Within DFT-PBEsol, a slab model of the (11-20) surface of calcium subnitride (Ca2N) (~7 Å thick, outermost Ca replaced by Mg) is found to have a vacuum work function of 3.10 eV. Within SOGGA, the (010) surface of CoTa (space group Cmcm, no. 63) (film 4.1 angstroms in thickness) is found to have a vacuum work function of 3.81 eV. Within r2SCAN+SOC, the (001) surface of N3NbZr3 (space group Cmcm, no. 63) (film 11.5 angstroms in thickness) is found to have a vacuum work function of 2.98 eV. Within DFT-HSE06, the (010) surface of MoSiTa (space group Ima2, no. 46) (film 6.0 angstroms in thickness) is found to have a vacuum work function of 3.96 eV. The (110) surface of Au2Ba3Ge4 (space group C2/m, no. 12) (film 8.3 angstroms in thickness) was studied in DFT-PBEsol, where its vacuum work function equals 3.16 eV. Within DFT-r2SCAN, the (110) surface of La2Mg3Sr (space group P4/mmm, no. 123) (film 11.3 angstroms in thickness) is found to have a vacuum work function of 2.99 eV. The (001) surface of NiV (space group P4/nmm, no. 129) (film 10.8 angstroms in thickness) was studied in DFT-PBEsol, where its vacuum work function equals 3.86 eV. The (101) surface of HfTi2Ge2 (space group P4/mbm) (12.2 Å film) was studied in DFT-r2SCAN, where its vacuum work function equals 3.81 eV.